Calculated properties

LiSb4Se7 (space group P-3m1, #164)
functional: r2SCAN+rVV10
net spin moment: 0.00 μ_B/atom